Calculated properties

crystal  system  functional  remark  result
amorphous HfO2 with 6.7 OH/nm²  reaction O-H* + Hf(MeCp)2Me2 → O-Hf(MeCp)2Me* + CH4 (Hf(MeCp)2Me2 = dimethylbis(methylcyclopentadienyl)hafnium) at a full inhibitor layer of acetylacetone (enol) (bound by Hacac + OH* → C5H7O2* + H2O; 3.3 per nm²), less one molecule per cell,, 1.19 nm² supercell, gas pressure 10 Pa  transition-state theory on rev-vdW-DF2//r2SCAN+rVV10  not checked against measurements; a surface atom is drawn up, over an unknown barrier; an unconfirmed saddle; one patch of a glass that a learned potential made; with estimated vibrations  log₁₀ of the net reaction rate per surface site (s⁻¹) at 150 °C, side reactions ignored -17.1; log₁₀ of the net reaction rate per surface site (s⁻¹) at 250 °C, side reactions ignored -14.5; log₁₀ of the net reaction rate per surface site (s⁻¹) at 350 °C, side reactions ignored -12.6
pristine Cu(111)  reaction TiBr4 → TiBr3* + Br* at a full inhibitor layer of butanethiol (bound by BuSH → C4H9S* + ½ H2; 6.1 per nm²), 1.48 nm² supercell, gas pressure 10 Pa  transition-state theory on optB88-vdW//r2SCAN+rVV10  not checked against measurements; a product has no bond to the surface, and might desorb; an inhibitor lifts off the surface, over an unknown barrier; from a constrained structure, not a true saddle; includes a rearrangement of the surface; the inhibitors move aside, over an unknown barrier; the top may be a constrained point on the way into the layer; with estimated vibrations  log₁₀ of the net reaction rate per surface site (s⁻¹) at 250 °C, side reactions ignored -19.0; log₁₀ of the net reaction rate per surface site (s⁻¹) at 400 °C, side reactions ignored -15.0; log₁₀ of the net reaction rate per surface site (s⁻¹) at 550 °C, side reactions ignored -12.4
pristine W(110)  reaction Hf(NMe2)4 → C8H23HfN4* + H* (by C-H scission; Hf(NMe2)4 = tetrakis(dimethylamido)hafnium) at a full inhibitor layer of tris(dimethylamino)(methyl)silane (bound by SiMe(NMe2)3 → SiC5H15N2* + C2H6N*; 1.3 per nm²), less one molecule per cell,, 1.48 nm² supercell, gas pressure 10 Pa  transition-state theory on rev-vdW-DF2//r2SCAN+rVV10  not checked against measurements; with estimated vibrations  log₁₀ of the net reaction rate per surface site (s⁻¹) at 150 °C, side reactions ignored 4.1; log₁₀ of the net reaction rate per surface site (s⁻¹) at 250 °C, side reactions ignored 4.1; log₁₀ of the net reaction rate per surface site (s⁻¹) at 350 °C, side reactions ignored 4.0
bare TiN(100)  reaction [C4H9S]* + CCTBA → [C4H9S]Co2(CO)5(C6H10)* + CO (CCTBA = dicobalt hexacarbonyl tert-butylacetylene) at a full inhibitor layer of butanethiol (bound by BuSH → C4H9S* + ½ H2; 5.6 per nm²), less one molecule per cell,, 1.78 nm² cell, gas at 10 Pa  transition-state theory on optB88-vdW//r2SCAN+rVV10  not checked against measurements; a structure isn't fully relaxed; from a constrained structure, not a true saddle; its electronic state is in doubt; the final products' energy is unknown; the reference layer relaxed to a lower form; with estimated vibrations  log₁₀ of the net reaction rate per surface site (s⁻¹) at 150 °C, side reactions ignored -47.2; log₁₀ of the net reaction rate per surface site (s⁻¹) at 250 °C, side reactions ignored -38.6; log₁₀ of the net reaction rate per surface site (s⁻¹) at 350 °C, side reactions ignored -32.7
Ru(0001) with a (2×2) overlayer of 0.25 ML O in hcp hollow sites  reaction HfCl4 → HfCl3* + Cl* at a full inhibitor layer of aniline (bound by aniline → C6H6N* + ½ H2; 4.0 per nm²), less one molecule per cell,, 1.76 nm² supercell, gas pressure 10 Pa  transition-state theory on r2SCAN+rVV10  not checked against measurements; from a constrained structure, not a true saddle; with estimated vibrations  log₁₀ of the net reaction rate per surface site (s⁻¹) at 150 °C, side reactions ignored 4.1; log₁₀ of the net reaction rate per surface site (s⁻¹) at 250 °C, side reactions ignored 4.0; log₁₀ of the net reaction rate per surface site (s⁻¹) at 350 °C, side reactions ignored 3.8
adsorbate-free (111) surface of CoSi2 whose outermost trilayer is Si-Co-Si  reaction [C6H5N]H* + Hf(NMe2)4 → [C6H5N]Hf(NMe2)3* + HNMe2 (Hf(NMe2)4 = tetrakis(dimethylamido)hafnium) at a full inhibitor layer of aniline (bound by aniline → C6H6N* + H*; 3.6 per nm²), 1.10 nm² supercell, gas pressure 10 Pa  transition-state theory on rev-vdW-DF2//r2SCAN+rVV10  not checked against measurements; from a constrained structure, not a true saddle; the final products' energy is unknown; with estimated vibrations  log₁₀ of the net reaction rate per surface site (s⁻¹) at 150 °C, side reactions ignored -68.4; log₁₀ of the net reaction rate per surface site (s⁻¹) at 250 °C, side reactions ignored -56.9; log₁₀ of the net reaction rate per surface site (s⁻¹) at 350 °C, side reactions ignored -49.0
0.50 ML O/Mo(110) in the (2×1) phase (3-fold hollow sites)  reaction O-[C3H9Si]* + Hf(NMe2)4 → O-Hf(NMe2)3* + [C3H9Si]NMe2 (Hf(NMe2)4 = tetrakis(dimethylamido)hafnium) at a full inhibitor layer of (dimethylamino)trimethylsilane (bound by SiMe3(NMe2) → SiC3H9* + C2H6N*; 1.1 per nm²), 1.82 nm² supercell, gas pressure 10 Pa  transition-state theory on r2SCAN+rVV10  not checked against measurements; from a constrained structure, not a true saddle; other bonds change too; the top is only an upper limit; the top may be a constrained point on the way into the layer; with estimated vibrations  log₁₀ of the net reaction rate per surface site (s⁻¹) at 150 °C, side reactions ignored -20.1; log₁₀ of the net reaction rate per surface site (s⁻¹) at 250 °C, side reactions ignored -17.7; log₁₀ of the net reaction rate per surface site (s⁻¹) at 350 °C, side reactions ignored -16.0
amorphous Ta2O5 with 4.7 OH per nm²  reaction O-H* + MoCp2H2 → O-MoH2(C5H5)* + CpH (MoCp2H2 = bis(cyclopentadienyl)dihydridomolybdenum), 1.27 nm² cell, gas at 10 Pa  transition-state theory on HSE06-D3(BJ)//r2SCAN+rVV10  r2SCAN+rVV10 missed its lab check on sticking probabilities; one patch of a glass that a learned potential made; the slab has a lower form; with estimated vibrations  log₁₀ of the net reaction rate per surface site (s⁻¹) at 150 °C, side reactions ignored -15.2; log₁₀ of the net reaction rate per surface site (s⁻¹) at 250 °C, side reactions ignored -9.9; log₁₀ of the net reaction rate per surface site (s⁻¹) at 350 °C, side reactions ignored -7.8; log₁₀ of the net reaction rate per surface site (s⁻¹) at 450 °C, side reactions ignored -6.8
Si0.5Ge0.5(100)-(2×1) slab with one H adsorbed on each atom of the surface dimers  reaction Ge-H* + MoCl5 → Ge-Cl* + MoHCl4, 1.22 nm² supercell, gas pressure 10 Pa  transition-state theory on HSE06-D3(BJ)//r2SCAN+rVV10  r2SCAN+rVV10 missed its lab check on sticking probabilities; one random arrangement of the alloy; with estimated vibrations  log₁₀ of the net reaction rate per surface site (s⁻¹) at 150 °C, side reactions ignored 3.8; log₁₀ of the net reaction rate per surface site (s⁻¹) at 250 °C, side reactions ignored 3.1; log₁₀ of the net reaction rate per surface site (s⁻¹) at 350 °C, side reactions ignored 2.5; log₁₀ of the net reaction rate per surface site (s⁻¹) at 450 °C, side reactions ignored 2.2
dimerized Si(100)-(2×1) slab bearing one NH2 per dimer along one side of the row and one H per dimer along the other  reaction [C4H9S]* + MoO2Cl2 → Cl* + [C4H9S]MoO2Cl at a full inhibitor layer of butanethiol (bound by BuSH + NH2* → C4H9S* + NH3; 3.4 per nm²), 1.18 nm² supercell, gas pressure 10 Pa  transition-state theory on rev-vdW-DF2//r2SCAN+rVV10  not checked against measurements; an unconfirmed saddle; with estimated vibrations  log₁₀ of the net reaction rate per surface site (s⁻¹) at 250 °C, side reactions ignored -11.1; log₁₀ of the net reaction rate per surface site (s⁻¹) at 400 °C, side reactions ignored -9.1; log₁₀ of the net reaction rate per surface site (s⁻¹) at 550 °C, side reactions ignored -7.8
amorphous Al2O3 with 7.2 OH/nm²  reaction C8H11O3Si* + H2 → C8H12O3Si + H* at a full inhibitor layer of trimethoxy(phenyl)silane (bound by SiPh(OMe)3 + H* → SiC8H11O2* + CH4O; 1.8 per nm²), 1.11 nm² supercell, gas pressure 10 Pa  transition-state theory on r2SCAN+rVV10  this method missed its lab check on layers' densities and losses; crowded by its periodic images; one patch of a glass that a learned potential made; other bonds change too; the slab has a lower form; with estimated vibrations  log₁₀ of the net reaction rate per surface site (s⁻¹) at 150 °C, side reactions ignored -26.5; log₁₀ of the net reaction rate per surface site (s⁻¹) at 250 °C, side reactions ignored -19.7; log₁₀ of the net reaction rate per surface site (s⁻¹) at 350 °C, side reactions ignored -15.1; log₁₀ of the net reaction rate per surface site (s⁻¹) at 450 °C, side reactions ignored -11.8
amorphous SiO2 with 4.1 OH/nm²  reaction O-[C3H9Si]* + AlH3(NMe3) → O-AlH2(NMe3)* + [C3H9Si]H (AlH3(NMe3) = trihydrido(trimethylamine)aluminium) at a full inhibitor layer of (dimethylamino)trimethylsilane (bound by SiMe3(NMe2) + H* → SiC3H9* + C2H7N; 2.8 per nm²), less one molecule per cell,, 1.45 nm² supercell, gas pressure 10 Pa  transition-state theory on r2SCAN+rVV10  not checked against measurements; from a constrained structure, not a true saddle; one patch of a glass that a learned potential made; the slab has a lower form; with estimated vibrations  log₁₀ of the net reaction rate per surface site (s⁻¹) at 150 °C, side reactions ignored -5.8; log₁₀ of the net reaction rate per surface site (s⁻¹) at 250 °C, side reactions ignored -4.9; log₁₀ of the net reaction rate per surface site (s⁻¹) at 350 °C, side reactions ignored -4.3